{"compound": "MgAg2TiS4", "space_group": "No. 82", "method": "RS-DDH", "calculated energy band gap [eV]": 2.34}
{"compound": "V3W5", "space_group": "No. 229", "method": "DFT (r2SCAN)", "cell volume per atom [Å³ per atom]": 14.9}
{"compound": "rock-salt HfN", "system": "copper substitutional on hafnium, site fraction 1/27", "method": "DFT (PBEsol)", "remark": "doubtful", "density of electronic states g(E) within roughly 0.4 eV on either side of the Fermi level [states/eV per atom]": 0.257}
{"compound": "ScPd", "space_group": "No. 63", "system": "(010) facet, film thickness 9.8 Å", "method": "hybrid DFT (HSE06)", "workfunction [eV]": 3.36}
{"compound": "Ca2Nb2O7", "space_group": "No. 12", "system": "(110) facet, film thickness 10.9 Å", "method": "sX-LDA", "calculated energy band gap [eV]": 5.42, "measured": "bulk Ca2Nb2O7 (phase not stated): band gap = 4.3 eV (powder)"}
{"compound": "ordered Si0.5Ge0.3125Sn0.1875", "space_group": "No. 156", "system": "neutral germanium vacancy (site 5 of 5), 64-atom supercell", "method": "DFT (PBEsol)", "remark": "doubtful", "total magnetic moment per cell [μB]": 0.454, "maximum spin magnetic moment on a single atom [μB]": 0.086}
{"compound": "Pt2Pd2Ni5", "space_group": "No. 12", "system": "(100) facet, film thickness 5.2 Å", "method": "hybrid DFT (HSE06)", "density of electronic states g(E) within roughly 0.2 eV on either side of the Fermi level [states/eV per atom]": 0.293, "DOS spin polarization near EF [%]": -25.70, "maximum spin magnetic moment on a single atom [μB]": 1.265}
{"compound": "Fe3Co2Ni7", "space_group": "No. 47", "system": "gold substitutional on nickel (site 4 of 4), 14.3% Au-doped", "method": "DFT (PBEsol)", "density of electronic states g(E) within roughly 0.4 eV on either side of the Fermi level [states/eV per atom]": 0.906, "DOS spin polarization near EF [%]": -60.44, "maximum spin magnetic moment on a single atom [μB]": 2.813}
{"compound": "CdAs2", "space_group": "No. 92", "method": "DFT (PBEsol)", "E_form [eV atom⁻¹]": -0.02, "measured": "CdAs2 (tetragonal, I4122): formation enthalpy = -17.5 kJ/mol (298 K)"}
{"compound": "FrNaH2", "space_group": "No. 129", "system": "(100) facet, film thickness 13.5 Å", "method": "hybrid DFT (HSE06)", "distance between the top and bottom atomic planes of the slab [angstrom]": 11.53, "minimum interatomic distance [angstrom]": 2.206}
{"compound": "LaRh2", "space_group": "No. 194", "system": "(10-10) facet, film thickness 13.9 Å", "method": "DFT (PBEsol)", "workfunction [eV]": 2.83}
{"compound": "Ba3MoO6", "space_group": "No. 148", "system": "fluorine substitutional on oxygen (site 1 of 2), site fraction 1/24", "method": "HISS", "calculated largest energy gap near the Fermi level [eV]": 2.194, "total magnetic moment per cell [μB]": 1, "maximum spin magnetic moment on a single atom [μB]": 0.541}
{"compound": "LaCu2Sb2", "space_group": "No. 67", "system": "arsenic substitutional on antimony (5-fold site), site fraction 1/12", "method": "DFT (PBEsol)", "substitution energy [eV]": -0.27}
{"compound": "CoPdNi", "space_group": "No. 12", "system": "(100) facet, film thickness 10.6 Å", "method": "DFT (PBEsol)", "surface energy σ [J m⁻²]": 2.07}
{"compound": "V6RhCo", "space_group": "Pm-3", "system": "neutral Co-on-V antisite, 32-atom cell", "method": "DFT (r2SCAN)", "average nearest-neighbor outward relaxation at the defect site [angstrom]": -0.015, "largest displacement of a host atom [angstrom]": 0.035}
{"compound": "WMoRu3Co3", "space_group": "P-6m2", "system": "Rh substituting for Ru, 1 in 9", "method": "DFT (r2SCAN)", "cell length a [angstrom]": 5.306, "unit-cell edge length c [angstrom]": 4.181, "average distance from the dopant site to its 12 nearest neighbors [angstrom]": 2.630, "relative change in volume per atom [%]": -0.019}
{"compound": "V2MnPd8", "space_group": "No. 12", "system": "(001) facet, film thickness 11.7 Å", "method": "DFT (LDA)", "calculated energy band gap [eV]": 0.00}
{"compound": "Nb11ReAl4", "space_group": "No. 1", "system": "pair in the middle configuration", "method": "SOGGA11", "density of electronic states g(E) within roughly 0.4 eV on either side of the Fermi level [states/eV per atom]": 1.103}
{"compound": "NbSn", "space_group": "No. 63", "system": "(001) facet, film thickness 17.7 Å", "method": "r2SCAN+D3(BJ)", "calculated energy band gap [eV]": 0.00}
{"compound": "LiAl2In3S4Se4", "space_group": "No. 81", "method": "DFT (PBEsol)", "cell volume per atom [Å³ per atom]": 24.4}
{"compound": "thortveitite (Sc2Si2O7)", "system": "palladium substitutional on scandium, 16.7% Pd-doped", "method": "DSH", "remark": "doubtful", "calculated largest energy gap near the Fermi level [eV]": 4.541}
{"compound": "CuSn4", "space_group": "P4/nbm", "system": "(101) surface, 6.4 Å film", "method": "hybrid DFT (HSE06)", "calculated energy band gap [eV]": 0.00}
{"compound": "ordered Ba0.5Sr1.5NiBiO6", "space_group": "No. 115", "method": "DFT (r2SCAN)", "E_form [eV atom⁻¹]": -1.90}
{"compound": "BaLa2FeS5", "space_group": "No. 140", "system": "neutral lanthanum vacancy, 36-atom supercell", "method": "vdW-DF2", "calculated energy of the lowest unoccupied state relative to the highest occupied state [eV]": 0.000}